Formula  Symmetry  Case  Method  Remark  Result
MoSi2  -  step along [1-11] on the (110) surface, C11b type, unreconstructed surface, single-layer step  LDA on rescaled PBEsol geometries  the same calculation in r2SCAN+rVV10 missed its lab check; not converged with the slab's thickness or the k-mesh  ratio of step energies (this one's per length to that of the step along [1-10]) 3.44
cubic Ni  Fm-3m  step along [010] on the (100) surface, 1 ML high, unreconstructed  LDA on rescaled PBEsol geometries  the same calculation in r2SCAN+rVV10 missed its lab check  ratio of step energies (this one's per length to that of the step along [011]) 1.37; step formation energy per length (extrapolated to an isolated step from terraces 5.2 to 12.1 Å wide) 123.6 meV/Å